First-principles data

cubic V2MoFe (Fm-3m), (110) facet, d_slab = 8.3 Å | DFT (r2SCAN) | surface energy γ 3.09 J/m^2
Mg2CuAl (P4mm), (110) surface, 6.4 Å film | hybrid DFT (HSE06) | calculated energy band gap 0.00 eV
Y4Fe4InGa (C2/m) | PET-OMat-S (machine-learned potential) | S-wave velocity of the polycrystalline material 2.347 km s⁻¹ | Debye temperature from elastic wave velocities 286.3 K
monoclinic Hf3VS2Se6 (Cm), 2D sheet, 2L | r2SCAN+D3(BJ) | cleavage energy 0.38 J/m^2
skutterudite ThPt4Ge12, Ag atom occupying a Pt lattice site, on 1 of 8 sublattice sites | r2SCAN+SOC (remark: doubtful: it includes the strain energy of another functional's geometry) | substitution energy E_sub 2.07 eV
cubic SrIn5 (F-43m), neutral native In interstitial, 24-atom host supercell, In-rich regime | DFT (r2SCAN) (remark: doubtful) | energy of formation 0.00 eV
tetragonal La3ScZn4 (P4/mmm), (110) facet, d_slab = 12.3 Å | HSE03 | calculated energy band gap 0.00 eV
Ca2Mg2CuSe5 (Imm2) | DFT-PBEsol | atomic volume 21.6 Å³ per atom